First-principles data

zinc blende gallium monophosphide, cerium dopant on a gallium site | HSE06 hybrid DFT | nearest-neighbour Ce–P distance, charge state +1: 2.65 Å | off-center displacement of Ce (charge state +1): 0.90 Å | nearest-neighbour Ce–P distance, charge state 0: 2.63 Å | off-center displacement of Ce (charge state 0): 0.98 Å